compound  space group  functional  computed direct gap Eg^dir [eV]
RbCuThTe₃  Cmcm, no. 63  HSE06 hybrid DFT  1.79
Ta₃N₅  Cmcm, no. 63  HSE06 hybrid DFT  2.48